{"formula": "wurtzite ZnO", "sg": "P63mc", "case": "C on O's site, charge -1, spin 1/2, about C1 symmetry, nucleus: Zn with 1 C at 1.97 Å and 3 O at 2.00 to 2.04 Å, 1.97 Å from the atom with the most spin", "xc": "HSE06", "remark": "the isotropic part lacks core polarization", "⁶⁷Zn A-tensor principal value closest to zero [MHz]": 45.5, "middle ⁶⁷Zn A-tensor principal value (ordered by magnitude) [MHz]": 48.8, "largest-magnitude principal value of the ⁶⁷Zn hyperfine tensor [MHz]": 66.1}
{"formula": "monoclinic IGZO (InGaZnO4)", "sg": "P2/m, #10", "case": "Ga_Zn–N_O complex, Ga and Zn ordered in rows, charge +1, spin 1/2, on the O site with 2 Ga and 2 Zn at a mean 2.03 Å, about Cs symmetry, nucleus: Zn with 4 O at 1.93 to 2.02 Å, 2.55 Å from the atom with the most spin", "xc": "HSE06", "remark": "the isotropic part lacks core polarization", "⁶⁷Zn A-tensor principal value closest to zero [MHz]": -12.3, "middle ⁶⁷Zn A-tensor principal value (ordered by magnitude) [MHz]": -18.3, "largest-magnitude principal value of the ⁶⁷Zn hyperfine tensor [MHz]": -18.6}